DFT results

PBEsol on r2SCAN geometries predicts that a Cd interstitial in cubic CoSi2 (space group Fm-3m) (remark: not checked against measurements; it pushes an atom of Co off its site) has a solution energy of Cd relative to bulk Cd of 3.10 eV.
r2SCAN predicts that an O atom (bonded to 2 In and 1 Zn; 3.14 Å from the defect) at an O vacancy holding two H (charge 0; as two H on metals; the missing O was bonded to 3 In and 1 Ga; nearest metals Ga at 1.8 Å, In at 2.3 Å, In at 2.4 Å, In at 2.5 Å and In at 3.6 Å) in amorphous In-Ga-Zn oxide (In:Ga:Zn = 10:1:1) (remark: such values missed their lab check; a learned potential made the glass; includes a lasting rearrangement of the glass) has a ¹⁷O quadrupolar coupling constant C_Q of 4.65 MHz and an electric-field-gradient (EFG) asymmetry η of 0.15.
RPBE//rev-vdW-DF2 predicts that the reaction AlH(CH3)2Cl* + NiCl* → AlH(CH3)Cl* + Ni(CH3)Cl* on Al-terminated Ni2Al3(10-11) (remark: this method puts whole depositions too far uphill) has a Δ_rE for separately adsorbed species of -0.13 eV.
r2SCAN gives the V_O–P complex in tetragonal RuO2 (space group P42/mnm) (P coordinated to 3 O, host Ru displaced off-site, vacancy formation energy included, P from PH3 releasing H2, removed O referenced to elemental O) (remark: not checked against measurements; run without spin, though r2SCAN would give the crystal moments) an energy of solution ΔE_sol (ZPE not included) of 1.82 eV and a dissolution energy including zero-point vibrational energy of 1.68 eV.
harmonic transition-state theory on r2SCAN+rVV10//rev-vdW-DF2 gives the reaction Mo(cyclo[CCHCHCHCHCH])(CO)3* → Mo(CO)3* + cyclo[CCHCHCHCHCH]* on Mo(110) (remark: the same calculation in rev-vdW-DF2 missed its lab check on barriers; an adsorbate's ring lies on the surface, and has nearly left its metal) a 200 °C forward rate constant, log10(k/s⁻¹) of 7.3, a 300 °C forward rate constant, log10(k/s⁻¹) of 8.1 and a 400 °C forward rate constant, log10(k/s⁻¹) of 8.7.
harmonic transition-state theory on rev-vdW-DF2 predicts that the elementary step Al(N(CH3)2)2I(ads) → Al(N(CH3)2)2(ads) + I(ads) on ZrAl3(110) (D0₂₃ structure, Al termination) (remark: this method missed its lab check on barriers) has a 200 °C forward rate constant, log10(k/s⁻¹) of 9.3, a 300 °C forward rate constant, log10(k/s⁻¹) of 9.9, a 400 °C forward rate constant, log10(k/s⁻¹) of 10.3, a log10 k_b (s⁻¹ per site, unit coverages) at 300 °C of 8.0 and a log10 of the probability of reaction per surface impingement from the gas at 300 °C of 0.0.
DD-r2SCAN gives N on O's site next to S on O's site in wurtzite ZnO (space group P63mc) (in its lowest form at each charge) (remark: not checked against measurements) a lowest eigenvalue of the elastic dipole tensor in charge state +1, with the Fermi level at the VBM (positive for lattice expansion) of 5.7 eV, an elastic dipole P_mid (intermediate eigenvalue, positive for outward expansion of the crystal), charge +1, E_F = VBM of 18.0 eV and a largest principal value of the elastic dipole tensor in charge state +1 with the Fermi level at the VBM (positive for lattice expansion) of 19.1 eV.
r2SCAN with half a core hole gives an O atom (neighbours Zn at 1.89 Å (which has 4 O), Zn at 1.94 Å (4 O), In at 2.19 Å (6 O), In at 2.21 Å (5 O)) in reduced-density amorphous InGaZnO4 (ρ = 5.53 g cm⁻³) (quenched sample no. 5, free of defects, convolved with a 1 eV broadening function, energies calibrated on the observed peak of ZnO) (remark: not checked against measurements; a learned potential made the glass) an O K-edge XANES peak height (absolute cross section, peak 1 of 3) of 0.84 Mb, an O K-edge absorption cross section at the 2nd of 3 peaks of 0.98 Mb and an O K-edge XAS peak height (absolute cross section, 3rd of 3 peaks) of 0.79 Mb.
r2SCAN predicts that an O atom (bonded to 1 Ga and 2 Zn; 2.95 Å from the defect) at an O vacancy holding two H (charge +2; as one H on metal and a hydroxyl; the missing O was bonded to 1 Ga and 3 Zn; nearest metals Ga at 1.7 Å, Zn at 2.1 Å, Zn at 2.3 Å, Zn at 2.9 Å and Ga at 3.4 Å) in Ga-Zn-O in the amorphous phase (Ga:Zn at. ratio 1:2) (remark: such values missed their lab check; a learned potential made the glass) has a ¹⁷O quadrupolar coupling constant C_Q of 5.80 MHz and an electric-field-gradient (EFG) asymmetry η of 0.39.
r2SCAN+rVV10 predicts that the reaction Sb(CH3)3(g) → Sb(CH3)2* + CH3* (dissociative adsorption; Sb(CH3)2 goes to the P atom and CH3 to the In atom) at two bonded surface atoms (bare In and bare P) on clean (110) surface of InP (calculated in a cell of 1.47 square nanometers) (remark: its k-points omit Γ, so the gap may be too wide) has an energy of the slab's highest occupied state with respect to vacuum prior to reaction of -5.61 eV and an E_LUMO − E_vac of the slab before reaction of -3.66 eV.
HSE06 gives an O atom (bonded to 2 Al at 1.77 to 1.79 Å and 1 In at 2.01 Å; bonded to the added In; 0.7 Å into the amorphous Al2O3 from the interface) at In on Al's site (charge 0; 1.4 Å into the amorphous Al2O3 from the interface) in a stack of amorphous InGaZnO4 with an amorphous Al2O3 overlayer (remark: one small model of the interface; includes a wider rearrangement of the stack; atoms move off their sites) an oxygen partial atomic charge (IAO scheme, ground state) of -0.88 e.
PBEsol predicts that the band of the antisymmetric C-H stretch of CH3 bonded to N (the 2nd highest in wavenumber of 3 such; 2 modes per cell) at the reacting site before the step O-H* + (O)2Hf(NEtMe)2* → (O)3Hf(NEtMe)* + HNEtMe (earlier: Hf(NEtMe)4 binds at O-H and loses NEtMe as HNEtMe, then the grafted group loses NEtMe as HNEtMe to another O-H) on OH-terminated amorphous SiO2 (4.1 OH nm⁻²) (cell covering 1.5 square nanometres) (remark: such values missed their lab check in r2SCAN+rVV10; one small patch, and a learned potential made the glass) has an intensity-weighted band centre (harmonic) of 2972 cm⁻¹.
LAK on r2SCAN geometries predicts that an In atom (bonded to 6 O; 2.63 Å from the defect) at interstitial H (charge +1; as a hydroxyl; nearest metals In at 2.6 Å, In at 2.6 Å, In at 2.7 Å, In at 2.7 Å and In at 2.8 Å) in a-In–Ga–Zn–O with cation ratio In:Ga:Zn = 5:1:3 (remark: such values missed their lab check, which had only other elements; a learned potential made the glass) has a ¹¹⁵In quadrupolar coupling constant C_Q of -177 MHz.
LAK on r2SCAN geometries predicts that β-phase Ga2O3 (C2/m) at a doping level of 1.6×10²¹ cm⁻³ (As substituting for 4.17% of the Ga atoms) (periodically repeated neutral dopants, site with 6 O neighbors and point symmetry m, r2SCAN lattice constants of the pristine host, no SOC) (remark: not checked against measurements; another form is close in energy, and other methods may prefer it) has a calculated band center of the As s-derived in-gap state above the valence band edge of 1.83 eV, a calculated bottom of the As s level in the gap, above the valence band edge of 1.63 eV, a calculated upper band edge of the As s-derived gap state, measured from the VBM of 1.93 eV, an electron filling of the in-gap As s impurity band of 100 % and an arsenic share of the arsenic s level in the band gap of 29 %.
r2SCAN on HSE06 geometries gives C on O's site next to Y on Zr's site in HfZrO4 (space group Pc) (polar orthorhombic phase, Hf and Zr in alternate (001) planes, charge 0, spin 1/2, on the O site with 2 Hf and 1 Zr at a mean 2.11 Å, about C1 symmetry, nucleus: Hf with 6 O at 2.09 to 2.38 Å and 1 C at 2.21 Å, 2.21 Å from the atom with the most spin) (remark: this charge is never the stable one) a Voronoi spin population of the atom of 0.063 electrons.
rev-vdW-DF2 on r2SCAN+rVV10 geometries predicts that the reaction Si-Si + HCl → Si-Cl + H-Si of one molecule with one Si-Si bond in Si40O70 model of amorphous SiOₓ with x = 1.75 (for one 2.29 Å bond taken as typical, between an attacked Si with 3 O and 1 Si nearest neighbours and a leaving Si with 3 O and 1 Si at 108°, 109° and 111° to the bond) (remark: barely checked against measurements; the glass is a bond-switching model; other bonds change too; probably about 0.2 eV too low, to judge by coupled cluster on molecules) has a reaction barrier measured from the free molecule and the empty glass of 1.80 eV and a reaction barrier measured from the molecule's most stable state beside the bond of 2.21 eV.
r2SCAN+rVV10 predicts that a surface O atom (bonded to H and 2 Al, and to W of the adsorbate; donating 2 H bonds to O; 0.2 Å above the adsorbate-free surface's top heavy atom) beside the adsorbed product of the step W(CO)6 → W(CO)5* + CO on hydroxyl-covered (0001) face of alpha-Al2O3 bearing 15.3 bridged OH groups per square nanometre (0.73 nm⁻² coverage) (remark: the product may have lower forms) has an oxygen–hydrogen bond length of 0.98 Å, a min. O-Al bond distance of 1.88 Å, a longest O–Al bond length of 2.11 Å, a length of the O-W bond to the adsorbed species of 2.36 Å and a minimum hydrogen–acceptor distance in hydrogen bonds donated to oxygen of 2.05 Å.
r2SCAN+rVV10 gives the ligand transfer O* + WOF4 → O-WOF3* + F*, which hands F to a top Mo atom (originally bonded to 6 O) on bare α-MoO3(010) (1.29 nm² cell) (remark: the slab may be too thin) a r(F-Mo) at the TS, bond formed of 1.99 Å, a r(W-O) at the TS, bond formed of 1.96 Å, a W-F separation at the saddle point (bond broken in the reaction) of 2.55 Å and a ν_imag of the transition state (lower bound) of 78 cm⁻¹.
r2SCAN-D4//ωB97X-D3(BJ) predicts that gaseous Mo((CH3)3CNH)Br3 (remark: the singlet is spin-contaminated, so the true gap may be twice this) has an E_S − E_T of 36.2 kJ/mol.
harmonic transition-state theory on rev-vdW-DF2 gives the decomposition of adsorbed SiCl4 to adsorbed SiCl3 and adsorbed Cl on silicon-terminated Mo3Si(110) with 8.9 preadsorbed silicon atoms per square nanometer (1.35 nm² of surface per periodic cell) (remark: this method missed its lab check on clean surfaces' barriers; may be too fast, as any rise to the separated fragments isn't counted) a 200 °C forward rate constant, log10(k/s⁻¹) of 0.7, a 300 °C forward rate constant, log10(k/s⁻¹) of 2.7, a 400 °C forward rate constant, log10(k/s⁻¹) of 4.2 and a log10 of the probability of reaction per surface impingement from the gas at 300 °C of -9.1.
rev-vdW-DF2 predicts that an ordered monolayer of the sulfonic acid C10H5F17O3S (R-SO3H → RSO3* + ½ H2, R = 1H,1H,2H,2H-perfluorodecyl) on Co(0001) (clean surface) (3.81 molecules/nm², 2 per cell) (remark: not checked against measurements; uncertain by about 0.2 μB) has an adsorbate-induced shift in the spin moment of the FM slab of -0.1 μB per molecule.
r2SCAN ΔSCF on r2SCAN+rVV10 geometries gives a Si atom (in SiH3; bonded to 3 H, and to O of the surface) of reacted trisilylamine (split into H6NSi2 (on Hf) and SiH3 (on O)) on fluorinated (001) surface of monoclinic HfO2 with a bridging F coverage of 7.6 nm⁻² (0.95 nm⁻² coverage) (remark: its lab check passed, but had no case like this; one of several forms of this termination; the surface is metastable, as it has a lower form; other products may be lower) a Si 2p3/2 core ionization energy (relative to the vacuum level of the surface with no adsorbate, calibrated using one experimental peak) of 107.40 eV.
r2SCAN+rVV10 gives antipolar orthorhombic (Pbca) Hf0.5Zr0.5O2 (clamped to the polar phase's (101) plane at -3% biaxial strain, in its own lowest orientation, one quasi-random Hf16Zr16O64 cell) (remark: not checked against measurements) a minimum pseudocubic lattice parameter of 4.889 Å, a median of the three pseudocubic lattice parameters of 5.048 Å and a longest pseudocubic lattice parameter of 5.234 Å.
optB86b-vdW on r2SCAN geometries gives Ta_i migration in orthorhombic MoN (space group Pnma) (setting with b shortest and a longest) (remark: not checked against measurements; the perfect host can distort, which makes this less sure) an energy barrier for migration parallel to [100] of 2.21 eV, an E_m (3D) of 2.61 eV, a formation energy of the highest transition state for Ta migration, referenced to bulk Ta of 9.17 eV, a relative energy of the true interstitial configuration, referenced to the most stable configuration with the atom on a host site of 1.74 eV and a diffusion barrier between interstitial sites, excluding paths that rest on a host atom's site of 3.91 eV.